Simulation summary

amorphous Ga-Zn oxide (Ga:Zn = 1:5), Zn atom (bonded to 4 O; 3.33 Å from the defect) at an O vacancy holding one H (charge -1; as H on metal; the missing O was bonded to 1 Ga and 2 Zn; nearest metals Ga at 1.5 Å, Zn at 1.5 Å, Zn at 1.9 Å, Zn at 3.1 Å and Zn at 3.2 Å) by DFT (r2SCAN) (remark: not checked against measurements; a learned potential made the glass; it may ionize in a larger cell; metals trap two of the electrons, and in HSE06 such forms are almost never as stable as charge +1; without the cell's charged background, about 0.2 eV higher per unit of positive charge; with the core hole its sign may differ) -> Zn 1s XPS binding energy shift (initial-state approximation) referenced to the mean of all Zn sites in the defect-free film 0.19 eV, defect-induced initial-state shift in the Zn 1s binding energy of the same atom 0.22 eV
amorphous In-Ga-Zn-O (In:Ga:Zn = 2:1:3), Zn atom (bonded to 4 O; 2.83 Å from the defect) at an O vacancy (charge +2; the missing O was bonded to 3 In and 1 Zn; nearest metals In at 2.2 Å, Zn at 2.4 Å, In at 2.4 Å, In at 2.5 Å and Zn at 2.8 Å) by DFT (r2SCAN) (remark: not checked against measurements; a learned potential made the glass; without the cell's charged background, about 0.2 eV higher per unit of positive charge; with the core hole its sign may differ) -> Zn 1s XPS binding energy shift (initial-state approximation) referenced to the mean of all Zn sites in the defect-free film -0.08 eV, defect-induced initial-state shift in the Zn 1s binding energy of the same atom 0.10 eV
amorphous indium-zinc oxide (1:5 In:Zn), Zn atom (bonded to 4 O; 3.77 Å from the defect) at an O vacancy with one H 2.2 Å away (charge -1; as H on metal; the missing O was bonded to 4 Zn; the metals nearest to the vacant site are Zn at 1.6 Å, Zn at 1.6 Å, Zn at 1.9 Å, Zn at 2.3 Å and Zn at 3.4 Å) by DFT (r2SCAN) (remark: not checked against measurements; a learned potential made the glass; it may ionize in a larger cell; metals trap two of the electrons, and in HSE06 such forms are almost never as stable as charge +1; without the cell's charged background, about 0.2 eV higher per unit of positive charge; with the core hole its sign may differ) -> Zn 1s XPS binding energy shift (initial-state approximation) referenced to the mean of all Zn sites in the defect-free film 0.00 eV, defect-induced initial-state shift in the Zn 1s binding energy of the same atom -0.11 eV
amorphous gallium-zinc oxide (1:2 Ga:Zn), Zn atom (with a share of the trapped electrons; neighbours O at 1.95, 1.95 and 2.02 Å; nearest metal Ga at 2.51 Å; 1.42 Å from the defect) at an O vacancy (charge 0; the missing O was bonded to 1 Ga and 3 Zn; nearest metals Zn at 1.4 Å, Ga at 1.7 Å, Zn at 1.9 Å, Zn at 2.4 Å and Zn at 3.4 Å) by DFT (r2SCAN) (remark: not checked against measurements; a learned potential made the glass; with the core hole its sign may differ) -> Zn 1s XPS binding energy shift (initial-state approximation) referenced to the mean of all Zn sites in the defect-free film 0.36 eV, defect-induced initial-state shift in the Zn 1s binding energy of the same atom 0.93 eV
amorphous In-Ga-Zn-O (In:Ga:Zn = 1:3:6), Zn atom (bonded to 3 O; to 4 O without the defect; 2.68 Å from the defect) at an O vacancy holding one H (charge -1; as H on metal; the missing O was bonded to 1 Ga and 3 Zn; nearest metals Zn at 1.9 Å, Zn at 2.0 Å, Ga at 2.1 Å, Zn at 2.7 Å and Ga at 2.8 Å) by DFT (r2SCAN) (remark: not checked against measurements; a learned potential made the glass; metals trap two of the electrons, and in HSE06 such forms are almost never as stable as charge +1; without the cell's charged background, about 0.2 eV higher per unit of positive charge; with the core hole its sign may differ) -> Zn 1s XPS binding energy shift (initial-state approximation) referenced to the mean of all Zn sites in the defect-free film 0.79 eV, defect-induced initial-state shift in the Zn 1s binding energy of the same atom 0.76 eV
amorphous indium-zinc oxide (1:3 In:Zn), Zn atom (bonded to 4 O; 3.22 Å from the defect) at an O vacancy (charge +2; the missing O was bonded to 2 In and 2 Zn; nearest metals Zn at 2.1 Å, Zn at 2.5 Å, In at 2.5 Å, Zn at 2.9 Å and In at 2.9 Å) by DFT (r2SCAN) (remark: not checked against measurements; a learned potential made the glass; includes a lasting rearrangement of the glass; without the cell's charged background, about 0.2 eV higher per unit of positive charge; with the core hole its sign may differ) -> Zn 1s XPS binding energy shift (initial-state approximation) referenced to the mean of all Zn sites in the defect-free film 0.15 eV, defect-induced initial-state shift in the Zn 1s binding energy of the same atom 0.32 eV
amorphous indium-zinc oxide (1:2 In:Zn), Zn atom (bonded to 4 O; 3.41 Å from the defect) at interstitial H (charge -1; as a hydroxyl; nearest metals Zn at 2.2 Å, Zn at 2.5 Å, Zn at 2.6 Å, In at 2.8 Å and In at 2.9 Å) by DFT (r2SCAN) (remark: not checked against measurements; a learned potential made the glass; it may ionize in a larger cell; metals trap two of the electrons, and in HSE06 such forms are almost never as stable as charge +1; without the cell's charged background, about 0.2 eV higher per unit of positive charge; with the core hole its sign may differ) -> Zn 1s XPS binding energy shift (initial-state approximation) referenced to the mean of all Zn sites in the defect-free film 0.00 eV, defect-induced initial-state shift in the Zn 1s binding energy of the same atom 0.08 eV